compound; space group; functional; result; measured
B4 C4 Sm1 Th1; P4/m; r2SCAN; volume 11.0 Å³ per atom; -
WTe2 (tungsten telluride); R3m; HSE06+D3; formation energy per atom -0.12 eV atom⁻¹; WTe2 (Pmn21): formation enthalpy -38 kJ/mol (single crystal, 298.15 K, fluorine combustion calorimetry)
Cl6 I2 Sn1; P-1; rev-vdW-DF2; formation energy per atom -0.65 eV atom⁻¹; -
In4 Sb3 Te1; P-43m; PBEsol, at 300 K with vibrations; vibrationally corrected PBEsol equilibrium volume at 300 K 36.32 Å³ per atom; -
Br1 F4 N1 O1; I4cm; HISS; "theoretical Eg (HISS) 4.32 eV; theoretical HISS minimum direct gap minus fundamental gap 0.00 eV"; -
CaPtO3 (calcium platinum oxide); Cmcm; r2SCAN; "hole effective mass in the heaviest direction 23.828 mₑ; energy separation to the next band at the valence band maximum 0.30 eV"; -
Sr2GaTaO6 (strontium gallium tantalum oxide); I4/m; DD-r²SCANH with spin-orbit coupling; minimum direct energy gap less the fundamental gap with the dielectric-dependent hybrid DD-r²SCANH 0.00 eV; -
BaSr2Sb2 (barium strontium antimonide); P-3m1; r²SCAN+rVV10; volume 42.0 Å³ per atom; -